First-principles data

crystal; system; theory; remark; result
an O vacancy near the interface of HfO2/SiO2 on Si(001); 0.7 Å into the amorphous SiO2 from interface 1, the upper (001) face of Si against SiO2, total charge 0, reaction: Si-Si + HF → Si-F + H-Si; r²SCAN+rVV10; "one path at one site in one model; an end point may not be fully relaxed; not checked against measurements"; "ETS − E(site⁰) − E(HF, gas) 0.67 eV; final-state energy, EFS, with the bare neutral site and HF in the gas phase as the energy zero -2.10 eV"
host Hf-O bond close to the interface of an amorphous HfO2 film on amorphous InGa3Zn2O8; 1.6 Å into the amorphous HfO2 from interface 2, total charge 0, reaction: Hf-O + HF → Hf-F + H-O; r²SCAN+rVV10; "one path at one site in one model; a doubtful saddle; no saddle lies above both ends; more than one step, with one saddle converged; not checked against measurements"; ETS − E(site⁰) − E(HF, gas) 0.36 eV
a regular Si-N bond near the interface of nitrided SiO2 on 4H-SiC(11-20); 0.8 Å into the 4H-SiC from interface 1, total charge 0, reaction: among the atoms of Si-N + HF, a step that breaks F-H and forms Si-F and N-H; r²SCAN+rVV10; "one path at one site in one model; a more direct path may be much lower; not checked against measurements"; ETS − E(site⁰) − E(HF, gas) 1.30 eV
intact Si–Si bond close to the Si4O5N2/Si(001) interface; 0.1 Å into the amorphous Si4O5N2 from interface 2, total charge 0, reaction: Si-Si + HF → Si-F + H-Si; r²SCAN+rVV10; "one path at one site in one model; not checked against measurements"; "ETS − E(site⁰) − E(HF, gas) 1.37 eV; final-state energy, EFS, with the bare neutral site and HF in the gas phase as the energy zero 0.35 eV"
O vacancy near the interface of monoclinic-phase HfO2(001) on an amorphous SiO2 layer; 2.2 Å into the amorphous SiO2 from interface 1, total charge 0, reaction: among the atoms of Si-Si + HF, a step that breaks Hf-F, O-Si, Si-F, Si-O and Si-H and forms Si-H and Si-F; RPBE; "one path at one site in one model; a more direct path may be much lower; not checked against measurements"; ETS − E(site⁰) − E(HF, gas) -0.63 eV
host Zn-O bond close to the interface of an amorphous HfO2 film on amorphous InGaZnO4; 0.4 Å into the amorphous HfO2 from interface 1, total charge 0, reaction: among the atoms of Zn-O + HF, a step that breaks Ga-O, Ga-O, Zn-O, Zn-O, O-H, Hf-O and Hf-O and forms Zn-O, O-H and Hf-O; HSE06; "one path at one site in one model; a more direct path may be much lower; more than one step, with one saddle converged; not checked against measurements"; ETS − E(site⁰) − E(HF, gas) 0.88 eV
a regular In-O bond near the interface of amorphous HfO2 on amorphous InGaZn4O7; 0.7 Å into the amorphous InGaZn4O7 from interface 2, total charge 0, reaction: among the atoms of In-O + HF, a step that breaks Ga-F, Zn-O, Zn-O, Zn-O, O-Hf, Hf-O, Hf-O and O-H and forms Zn-F, Zn-O, Zn-O, O-Hf, O-Hf, Hf-O, Hf-O and O-H; HISS; "one path at one site in one model; a more direct path may be much lower; an end point may not be fully relaxed; may include a change elsewhere in the stack; more than one step, with one saddle converged; not checked against measurements"; ETS − E(site⁰) − E(HF, gas) 0.21 eV
intact Ge–Ge bond close to the GeO2/Ge(001) interface; 1.1 Å into the Ge from interface 1, total charge 0, reaction: Ge-Ge + HF → Ge-F + H-Ge; r²SCAN+rVV10; "one path at one site in one model; more than one step, with one saddle converged; not checked against measurements"; ETS − E(site⁰) − E(HF, gas) 2.04 eV
host In-O bond close to the interface of an amorphous Al2O3 film on amorphous InGaZnO4; 2.0 Å into the amorphous InGaZnO4 from interface 1, total charge 0, reaction: among the atoms of In-O + HF, a step that breaks In-O, In-O, In-O, In-O, Zn-O, O-Al and O-H and forms In-O, In-O, In-F, In-O, O-Al, O-Al and O-H; r²SCAN; "one path at one site in one model; a more direct path may be much lower; not checked against measurements"; ETS − E(site⁰) − E(HF, gas) -0.18 eV
host Al-O bond close to the interface of an amorphous Al2O3 film on amorphous InGaZn4O7; 1.3 Å into the amorphous Al2O3 from interface 2, total charge 0, reaction: among the atoms of Al-O + HF, a step that breaks Ga-O, In-O, Zn-F, Zn-O, O-Al, O-H, Al-O and Al-O and forms In-O, Zn-O, O-Al, O-H, O-Al, Al-O, Al-F and Al-F; r²SCAN+rVV10; "one path at one site in one model; a more direct path may be much lower; more than one step, with one saddle converged; not checked against measurements"; ETS − E(site⁰) − E(HF, gas) 1.41 eV